Simulation summary

PET-OMat-S (machine-learned potential) run on Hf4ZrN5 (Immm) finished: atomic volume = 11.7 Å3/atom
rev-vdW-DF2 run on Zn₃SiSe (P3m1, No. 156), free-standing 2D crystal, 2L finished: density of states within about 0.2 eV of the Fermi energy = 0.214 states/eV per atom
SevenNet-l3i5 (machine-learned potential) run on Sn₂Ge₄Te₃Se₃ (Cm, No. 8) finished: bulk modulus K = 31 GPa
DFT (LDA) run on NiTiCl₆ (R3, No. 146), free-standing 2D crystal, 1 ML finished: net magnetization = 0.25 μB per atom
rev-vdW-DF2 run on ordered W₀.₂₅Mo₀.₇₅S₂ (Pmm2, No. 25), neutral point defect Mo_S (site 3 of 4), relative to the pure elements, supercell of 24 atoms finished: formation energy E_f = 5.30 eV
DFT-PBE run on In₂AlP₂As (P3m1, No. 156), (11-20) face, 6.2 Å slab finished: theoretical band-gap energy = 0.66 eV
DFT (LDA) run on Fe₂PBr (P4mm, No. 99), free-standing 2D crystal, 1 ML finished: net magnetization = 1.32 μB per atom
optB88-vdW run on SnPtTe₄ (P2/m, No. 10), neutral point defect V_Te (next to 2 Pt and 1 Sn), relative to the pure elements, supercell of 24 atoms finished: formation energy E_f = 1.30 eV